Task: estimate the a learned potential, Reuss's bound at 300 K, on a structure that the potential relaxed and DFT didn't result for rhombohedral Co6Fe [R-3].
Answer: bulk modulus in the Reuss approximation at 300 K computed with a machine-learned force field 192.7 GPa

Q: What does a learned potential, Reuss's bound at 300 K, on a structure that the potential relaxed and DFT didn't give for tetragonal NiCaN [P42/mmc]?
A: The bulk modulus in the Reuss approximation at 300 K computed with a machine-learned force field is 101.3 GPa.

Task: estimate the a learned potential, Reuss's bound at 300 K, on a structure that the potential relaxed and DFT didn't result for orthorhombic Zr2MgO5 [Cmcm].
Answer: bulk modulus in the Reuss approximation at 300 K computed with a machine-learned force field 151.9 GPa

Q: What does a learned potential, Reuss's bound at 300 K, on a structure that the potential relaxed and DFT didn't give for orthorhombic Mg2SiO4 [Pnma]?
A: The bulk modulus in the Reuss approximation at 300 K computed with a machine-learned force field is 125.3 GPa.
Experimentally, it has a bulk modulus of 129 GPa (olivine, adiabatic).

Task: estimate the a learned potential, Reuss's bound at 300 K, on a structure that the potential relaxed and DFT didn't result for trigonal Al2LaSi2 [P-3m1].
Answer: bulk modulus in the Reuss approximation at 300 K computed with a machine-learned force field 78.4 GPa

Task: estimate the a learned potential, Reuss's bound at 300 K, on a structure that the potential relaxed and DFT didn't result for monoclinic Mn3Cd2O8 [C2/m].
Answer: bulk modulus in the Reuss approximation at 300 K computed with a machine-learned force field 152.7 GPa

Q: What does a learned potential, Reuss's bound at 300 K, on a structure that the potential relaxed and DFT didn't give for Hf4TaN4 [I4/m]?
A: The bulk modulus in the Reuss approximation at 300 K computed with a machine-learned force field is 258.2 GPa.

Task: estimate the a learned potential, Reuss's bound at 300 K, on a structure that the potential relaxed and DFT didn't result for Al2Si2O7 [C2/c].
Answer: bulk modulus in the Reuss approximation at 300 K computed with a machine-learned force field 138.7 GPa

Q: What does a learned potential, Reuss's bound at 300 K, on a structure that the potential relaxed and DFT didn't give for Zr4AlN2 [Cmcm]?
A: The bulk modulus in the Reuss approximation at 300 K computed with a machine-learned force field is 167.1 GPa.

Q: What does a learned potential, Reuss's bound at 300 K, on a structure that the potential relaxed and DFT didn't give for tetragonal Cu3SiS4 [I-42m]?
A: The bulk modulus in the Reuss approximation at 300 K computed with a machine-learned force field is 85.9 GPa.

Task: estimate the a learned potential, Reuss's bound at 300 K, on a structure that the potential relaxed and DFT didn't result for orthorhombic BaMn2O9P2 [Pnma].
Answer: bulk modulus in the Reuss approximation at 300 K computed with a machine-learned force field 90.9 GPa

Task: estimate the a learned potential, Reuss's bound at 300 K, on a structure that the potential relaxed and DFT didn't result for ScGe [Cmcm].
Answer: bulk modulus in the Reuss approximation at 300 K computed with a machine-learned force field 94.2 GPa